formula & space group & system & theory & remark & result \\
\hline
polar orthorhombic (Pca21) Hf0.5Zr0.5O2 with Sc on 12.5% of the cation sites and Nb on 12.5% of the cation sites & - & stress-free, one quasi-random Hf12Zr12Sc4Nb4O64 cell, uniform polarization reversal through the tetragonal structure & r2SCAN+rVV10 & this method missed its lab check; real films switch at far lower fields & forward-switching intrinsic E$_{c}$, from the steepest gradient of the energy–polarization path 11.9 MV/cm; homogeneous-switching coercive field from the path's steepest slope, backward 12.8 MV/cm \\
Y/Ga co-doped Hf$_{0.5}$Zr$_{0.5}$O$_{2}$ (3.12/3.12 cat.%, antipolar o-phase, Pbca) with 1.56% of its O sites vacant for charge balance & - & σ = 0, single SQS configuration, Hf$_{15}$Zr$_{15}$YGaO$_{63}$ & DFT-r2SCAN & not checked against measurements & energy relative to the polar o-phase (Pca2_1) -10.7 meV per formula unit \\
SiGe (F-43m) with B on 3.12% of the Si sites (7.3×10²⁰ cm⁻³) & - & ordered alloy, periodic array of neutral dopants, at the undoped r2SCAN lattice, no spin-orbit coupling & DFT-r2SCAN & not checked against measurements & computed undoped host band gap 0.774 eV \\
gaseous CoF2(OH) & - & name: difluoro(hydroxo)cobalt & ωB97M-V//ωB97X-D3(BJ) & - & anion relaxation energy (E$_{relaxed}$ − E$_{neutral}$ geometry) -0.48 eV \\
the gas-phase dissociative ionization e⁻ + CF2ClI → CF2I⁺ + Cl + 2 e⁻ & - & - & ωB97M-V//ωB97X-D3(BJ) & - & reaction threshold energy from thermochemistry at 0 K 11.45 eV \\
beta-Ga2O3 & C2/m & Fe on Ga's site, on the 4i site with 6 O neighbours at a mean 2.00 Å, with the pure elements as reservoirs & rev-vdW-DF2 with HSE06 band edges & not checked against measurements & defect formation enthalpy with the Fermi energy at midgap 1.84 eV; lowest-formation-energy charge state at midgap 0.00 e \\
near-interfacial O_i defect in an a-Al$_{2}$O$_{3}$/a-InGaZnO$_{4}$ stack & - & site in a-InGaZnO$_{4}$ at 2.3 Å from interface no. 1, bound to 2 O in the +2 state and to 2 Ga plus 1 Zn in the -2 state & TASK & one site in one model; includes a wider rearrangement of the stack; the defect moves or rebonds away from this site; the same calculation in HSE06 missed its lab check & effective correlation energy U (negative for negative-U behavior), charge state +1 -0.07 eV \\
clean Si(001)-2×1 with rebonded SB steps & - & reaction SiH3CH3(g) → SiH2CH3* + H* (dissociative adsorption) at two neighbouring rebonded atoms at a step's foot (bare Si and bare Si), 4.73 nm² cell & RPBE//r2SCAN+rVV10 & not checked against measurements; other bonds change too; the steps were kept buckled, though a level form with spins is lower in some methods & energy of adsorption before reaction, with negative values for bound states -0.03 eV \\
one N atom replacing one O atom in amorphous In-Ga-Zn oxide (In:Ga:Zn atomic ratio 1:4:1) & - & at the oxygen site whose three bonds to gallium measured 1.83, 1.92 and 2.15 Å before defect formation & DD-PBE0 & a learned potential made the glass; not checked against measurements, and a related check on crystals missed; a single hole may be bound too weakly; one site in one model & (0/-) defect level below the bottom of the conduction band 1.75 eV; (0/-) defect level above the top of the valence band 2.38 eV \\
breaking of the B–F bond of [B(OH)$_{3}$-F]⁻(aq) by a water molecule with the aid of HF & - & dissociative mechanism, 3 additional explicit waters, etchant concentration 1 mol/L & PBE0-D3(BJ)/SMD//B3LYP-D4 & this method missed its lab check & Gibbs free energy change from the separated reactants to the product complex at 25 °C 26.1 kJ mol⁻¹ \\
an antiparallel bilayer of SnS2 in AbC AcB stacking & - & at +2% biaxial strain, sites lettered from the bottom, anions in capitals & r2SCAN+rVV10 & not checked against measurements & computed electronic band gap 1.77 eV \\
AlMe2(OiPr) adsorbed on bare Cu(111) & - & coverage 0.67 per nm², intact & r2SCAN+rVV10 & this method missed its lab check; counts from the monomer, though the vapour can be largely dimers & E$_{ad}$ (negative values indicate attraction to the surface) -1.56 eV \\
gaseous FeCpH(CO) & - & name: carbonyl(cyclopentadienyl)hydridoiron & binary-encounter-Bethe (BEB) theory on Hartree-Fock orbitals with an ωB97M-V threshold & not checked against measurements; Hartree-Fock's electronic state may differ from DFT's & peak total electron-impact ionisation cross-section 16.0 Å²; electron energy at the ionization cross section maximum 84 eV \\
amorphous In-Ga-Zn-O (In:Ga:Zn = 1:1:4) & - & O atom (bonded to 1 In, 1 Ga and 2 Zn; 3.74 Å from the defect) at interstitial H (charge -1; as a hydroxyl; nearest metals Zn at 2.4 Å, Zn at 2.5 Å, Ga at 2.5 Å, Ga at 2.8 Å and In at 3.2 Å) & DFT-r2SCAN & such values missed their lab check; a learned potential made the glass; it may ionize in a larger cell; metals trap two of the electrons, and in HSE06 such forms are almost never as stable as charge +1; includes a lasting rearrangement of the glass & ¹⁷O quadrupolar coupling constant C_Q 2.00 MHz; η$_{Q}$ 0.41 \\
a-InGaO (In:Ga = 1:2) & - & O atom (bonded to 1 In and 2 Ga; 2.94 Å from the defect) at an O vacancy holding two H (charge +2; as one H on metal and a hydroxyl; the missing O was bonded to 1 In and 2 Ga; nearest metals Ga at 1.8 Å, In at 2.1 Å, Ga at 2.2 Å, In at 3.3 Å and Ga at 3.6 Å) & DFT-r2SCAN & such values missed their lab check; a learned potential made the glass; the structure isn't a minimum in HSE06 & ¹⁷O quadrupolar coupling constant C_Q 4.42 MHz; η$_{Q}$ 0.69 \\
aqueous conversion of [Sn(C2H4NO2)(H2O)2]⁺ (distorted seesaw, singlet, ligand bound by 1 amine N and 1 carboxyl O) to [Sn(C2H5NO2)(OH)(H2O)]⁺ (trigonal pyramidal, singlet, ligand bound by 1 carboxyl O, protonated at amine N) & - & balanced by liquid water; ligand, in any protonation state: glycinate & r2SCAN-D4/SMD//B3LYP-D4 with no outer waters & not checked against measurements & ΔG° at 25 °C -6.0 kJ mol⁻¹ \\
amorphous In-Zn oxide (In:Zn = 1:1) & - & In atom (bonded to 5 O; 3.98 Å from the defect) at interstitial H (charge -1; as H on metal; nearest metals In at 1.8 Å, Zn at 2.3 Å, Zn at 2.7 Å, Zn at 2.9 Å and Zn at 3.0 Å) & DFT-r2SCAN & such values missed their lab check, which had only other elements; a learned potential made the glass; usually not the lowest form at this charge; includes a lasting rearrangement of the glass & ¹¹⁵In quadrupole coupling C_Q (eQV_zz/h) 202 MHz; η$_{Q}$ 0.75 \\
beta-Si$_{3}$N$_{4}$ & - & interstitial Ti (Ti$_{\mathrm{i}}$), spin-polarized, total moment 1 μB at charge state -1 and 0 μB at charge state -2 & DFT-r2SCAN & one charge is never the lowest (negative U); such values missed their lab check & luminescence band width at 0 K for capture of a hole by the defect with charge -2 0.61 eV \\
CH$_{3}$N(a) → CH$_{3}$(a) + N(a) on the Si-terminated (10-12) face of TaSi$_{2}$ & - & - & r2SCAN+rVV10//rev-vdW-DF2 & not checked against measurements; the surface itself rearranges & energy change of the surface reaction, each species adsorbed on its own -0.41 eV \\
gaseous WOI & - & name: iodooxotungsten & r2SCAN-D4//ωB97X-D3(BJ) & not checked against measurements; a ground state's spin is unsure; probably a little low, as the bonds to iodine come out too short & vertical electron detachment energy of the anion 1.62 eV \\
gas-phase DEA channel MnCl(CO)$_{3}$ + e⁻ → MnCl(CO)$_{2}$⁻ + CO & - & - & B2GP-PLYP-D3(BJ)//ωB97X-D3(BJ) & not checked against measurements; the double hybrid and the other functionals disagree; a ground state's spin is unsure & reaction threshold energy from thermochemistry at 0 K 0.25 eV \\
AlOF in amorphous form & - & reaction Al* + F* + HBr(g) → AlBr* + HF(g) at a top Al atom (originally bonded to 4 F and 2 O), 1.39 nm² cell of a rebuilt version of the surface & r2SCAN+rVV10 & not checked against measurements; one site of one small amorphous model & reaction energy of the ligand uptake step 0.22 eV \\
gas-phase reaction Al(CH3CH(CH2)CH3)2(CH2CHCH2) → Al(CH3CH(CH2)CH3)(CH2CHCH2) + CH3CH(CH2)CH3 & - & - & a collision-limit estimate on r2SCAN-D4//PBE0-D3(BJ) with Lindemann falloff & not checked against measurements & log10(k$_{max}$ / s⁻¹) at 300 °C in 100 Pa N$_{2}$, with k$_{max}$ an upper bound on the rate constant -4.6 \\
carbon-doped oxide (SiCOH) with one CH3 per Si (amorphous Si$_{22}$C$_{22}$O$_{33}$H$_{66}$ model) & - & reaction Si-O + HBr → Si-Br + H-O of one molecule with one Si-O bond, at one 1.64 Å bond picked for a low transition state, with the attacked Si bonded to O at 1.61, O at 1.64, O at 1.64 and C at 1.84 Å, and the leaving O to 2 Si at an angle of 127° to the bond & rev-vdW-DF2 on r2SCAN+rVV10 geometries & the same calculation in r2SCAN+rVV10 missed its lab check on reaction energies; the glass is a bond-switching model & energy change on reaction, starting from the free gas and the gas-free glass (negative when favoured) 0.23 eV \\
a free-standing (101) film of 12 cation layers cut from polar orthorhombic (Pca21) HfO2 & - & polar axis c, 1×2 cell, with 1 × (O²⁻ added on the positive face and O²⁻ taken off on the negative face) per 73 Å² cell & r2SCAN+rVV10 & not checked against measurements & relaxation of the metal-layer spacing d_1,2 compared with the bulk crystal (first layer on the positive side of the polarization) -20.4 %; relaxation of the metal-layer spacing d_2,3 compared with the bulk crystal (first layer on the positive side of the polarization) 9.4 %; relaxation of the metal-layer spacing d_3,4 compared with the bulk crystal (first layer on the positive side of the polarization) -1.2 %; relaxation of the metal-layer spacing d_4,5 compared with the bulk crystal (first layer on the positive side of the polarization) -0.2 %; relaxation of the metal-layer spacing d_5,6 compared with the bulk crystal (first layer on the positive side of the polarization) -0.2 %; relaxation of the metal-layer spacing d_6,7 compared with the bulk crystal (first layer on the positive side of the polarization) 0.0 % \\
amorphous In-Ga-Zn-O (In:Ga:Zn = 3:1:2) & - & O atom (bonded to 3 In and 1 Zn; 2.59 Å from the defect) at an O vacancy (charge 0; the missing O was bonded to 3 In; nearest metals In at 1.3 Å, In at 1.9 Å, In at 2.6 Å, In at 3.6 Å and Zn at 3.8 Å) & HSE06 on r2SCAN geometries & such values missed their lab check; a learned potential made the glass & ¹⁷O quadrupolar coupling constant C_Q -2.45 MHz \\
amorphous InGaZnO4 of low density (5.53 g/cm³) & - & In atom (neighbours O at 2.05, 2.30, 2.33 and 2.35 Å; nearest metal In at 3.22 Å; 2.09 Å from the defect) with the most spin in its sphere at an O vacancy (charge +1; the missing O was bonded to 3 In; nearest metals In at 2.1 Å, In at 2.3 Å, In at 2.4 Å, Ga at 3.6 Å and Zn at 3.7 Å) & LAK on r2SCAN geometries & not checked against measurements; a learned potential made the glass; the isotropic part lacks core polarization; this form is never the stable one in HSE06 & ¹¹⁵In isotropic hyperfine coupling constant 5090 MHz; smallest-magnitude principal value of the ¹¹⁵In hyperfine tensor 5023 MHz; middle eigenvalue of the In-115 hyperfine matrix (ordered by magnitude) 5028 MHz; largest-magnitude principal value of the ¹¹⁵In hyperfine tensor 5218 MHz \\
amorphous In-Ga oxide (In:Ga = 1:5) & - & O atom (bonded to 1 In and 2 Ga; 2.72 Å from the defect) at an O vacancy (charge 0; the missing O was bonded to 3 Ga; nearest metals Ga at 1.4 Å, Ga at 1.5 Å, Ga at 2.3 Å, Ga at 2.7 Å and Ga at 3.4 Å) & DFT-r2SCAN & not checked against measurements; a learned potential made the glass; includes a lasting rearrangement of the glass; with the core hole its sign may differ & initial-state O 1s binding energy relative to the average for oxygen in the defect-free film 0.06 eV; initial-state oxygen 1s core-electron binding energy minus that of the same atom without the defect 0.13 eV \\
an intermediate of the gas-phase reaction Hf(MeCp)2(CH3)2 + HOSiH2OSiH2OH → Hf(OSiH2OSiH2OH)(MeCp)(CH3)2 + MeCpH & - & singlet, whose only reacting bonds are the old H-O and the new Hf-O and the new H-C; path: direct proton transfer from the second OH; second reactant: a molecular model of a pair of neighbouring silanols; surface modeled: silica; MeCpH: 1-methylcyclopentadiene & PW6B95-D3(BJ)//ωB97X-D3(BJ) & not checked against measurements & ΔH_298 with respect to the isolated reactants -51.4 kJ mol⁻¹ \\
clean TiN(100) surface & - & ordered monolayer of the alkyne C10H18 (R-C≡CH → RCC* + ½ H2, R = octyl), Γ = 4.48 molecules nm⁻², 2/cell & rev-vdW-DF2 & this kind of calculation missed its lab check; such changes were mostly too negative & work-function modification Δϕ due to the coating 0.67 eV \\
amorphous In-Ga-Zn-O (In:Ga:Zn = 2:1:3) & - & Zn atom (neighbours O at 2.01, 2.01, 2.05 and 2.07 Å; H at 1.69 Å; nearest metal Ga at 2.86 Å; 1.69 Å from the defect) at interstitial H (charge 0; as H on metal; nearest metals Zn at 1.7 Å, Zn at 1.7 Å, Zn at 2.6 Å, Zn at 2.8 Å and Zn at 3.1 Å) & DFT-r2SCAN & a learned potential made the glass; the isotropic part lacks core polarization; this form is never the stable one in HSE06 & isotropic ⁶⁷Zn hyperfine coupling constant -31.6 MHz; principal value of A(⁶⁷Zn) with the smallest magnitude -15.6 MHz; ⁶⁷Zn hyperfine principal value (intermediate in magnitude) -33.2 MHz; principal ⁶⁷Zn hyperfine coupling constant of largest magnitude -46.0 MHz \\
2H-WSe2 & P63/mmc & Cl on Se's site next to N on Se's site, 2H polytype, at the measured lattice, charge 0, atom: W with 1 N at 2.00 Å, 4 Se at 2.52 to 2.54 Å and 1 Cl at 2.54 Å, 2.0 Å from the defect & r2SCAN ΔSCF & such values missed their lab check, which had only other elements & W 4f core-electron binding energy shift (ΔCEBE) relative to the pristine lattice 0.38 eV; initial-state term of ΔE$_{B}$(W 4f) (defective minus perfect crystal) 0.36 eV; final-state contribution to the W 4f core-level shift relative to the perfect crystal 0.02 eV \\